| compound | symmetry | system | functional | remark | work function [eV] |
|---|---|---|---|---|---|
| VMo₄Ir₅ | P4/mmm | (110) surface, slab thickness = 7.7 Å | DFT-r2SCAN | - | 4.73 |
| FeB₄ | P6₃/mmc | (101̄0) surface, slab thickness = 4.9 Å | DFT-r2SCAN | - | 4.62 |
| Sc₂Pt₂Ga | Immm | (100) surface, slab thickness = 6.3 Å | r2SCAN+SOC | - | 4.13 |
| AuAgSb | F4̄3m | (110) surface, slab thickness = 18.2 Å | MGGAC | - | 5.02 |
| PtSi₂ | Pnnm | (010) surface, slab thickness = 12.0 Å | TM | - | 4.72 |
| RuZn₂Si | P6₃/mmc | (101̄0) surface, slab thickness = 10.3 Å | DFT-r2SCAN | - | 4.34 |
| BaPd₂GeAs | I4/mmm | (100) surface, slab thickness = 6.6 Å | DFT-r2SCAN | - | 3.61 |
| LiYCu₂P₂ | P3̄m1 | (101̄0) surface, slab thickness = 6.8 Å | optB88-vdW | - | 4.40 |
| PtPdTe3S | - | sheet | r2SCAN+rVV10 | doubtful | 4.38 |
| La₃AuGa₂ | P4/mmm | (110) surface, slab thickness = 7.9 Å | WC | - | 2.66 |
| BaPdSi3 | I4mm | (100) surface, 6.6 Å film | r2SCAN+SOC | - | 3.57 |
| Pd₈SbSe₂ | C2/m | (100) surface, slab thickness = 7.0 Å | r2SCAN+SOC | - | 4.72 |